With PET-OMAD-S (machine-learned potential), we obtain for GaAl2N3 (Cm) (+1.5% biaxial strain in the (010) plane, other dimensions held) an energy relative to the unstrained cell of 6.662 meV/atom and a mean in-plane stress, positive in tension of 6.446 GPa. With GFN1-xTB (tight binding), we obtain for Ge3Si (P-4m2) (-0.75% uniaxial strain along [100]) an energy relative to the unstrained cell of 0.420 meV/atom and a uniaxial stress, positive in tension of -0.755 GPa. Calculations on ordered AlAs0.5Sb0.5 (#160) (+1% biaxial strain in the (11-20) plane) with PBEsol+D3(BJ) yield an energy relative to the unstrained cell of 2.122 meV/atom and a mean in-plane stress, positive in tension of 1.304 GPa. Calculations on Hf3Ti2Ga3 (#193) (+0.8% biaxial strain in the (0001) plane) with PET-OMat-S (machine-learned potential) yield an energy relative to the unstrained cell of 2.119 meV/atom and a mean in-plane stress, positive in tension of 2.273 GPa. Calculations on Ga2AlP3 (#119) (-1.6% biaxial strain in the (001) plane) with GFN1-xTB (tight binding) yield an energy relative to the unstrained cell of 3.854 meV/atom and a mean in-plane stress, positive in tension of -1.788 GPa. Calculations on 1T-HfS2 (#164) (+2.25% shear strain between [1-100] and [0001]) with PET-OMat-S+D3(BJ) (machine-learned potential) yield an energy relative to the unstrained cell of 0.413 meV/atom and a shear stress of 0.264 GPa. Calculations on Cs2PbO3 (#36) (+2% uniaxial strain along [001]) with PET-MAD-S 1.6 (machine-learned potential) yield an energy relative to the unstrained cell of 2.239 meV/atom and a uniaxial stress, positive in tension of 1.564 GPa. With r2SCAN+D3(BJ), we obtain for C (Fd-3m) (+1% biaxial strain in the (111) plane, other dimensions held) an energy relative to the unstrained cell of 4.097 meV/atom and a mean in-plane stress, positive in tension of 12.47 GPa.